Calculated properties

[r2SCAN] Ti₂VRu (#123): D(EF) = 0.59 per eV per atom